harmonic transition-state theory on optB88-vdW//rev-vdW-DF2 gives the reaction Ru(Cp)* + O* → Ru(cyclo[CCHCHCHCH])* + OH* on Ru(10-11) (remark: the same calculation in rev-vdW-DF2 missed its lab check on barriers) a log10(k$_{f}$/s⁻¹) at 200 °C, per site at unit coverages of -4.2, a log10(k$_{f}$/s⁻¹) at 300 °C, per site at unit coverages of -1.4, a log10(k$_{f}$/s⁻¹) at 400 °C, per site at unit coverages of 0.7 and a 300 °C reverse rate constant per site at unit coverages, log10(k/s⁻¹) of 3.7.